Calculated properties

| formula | space group | theory | formation energy per atom [eV per atom] |
|---|---|---|---|
| MgSn2P2 | R-3m, no. 166 | HSE06+D3 | -0.29 |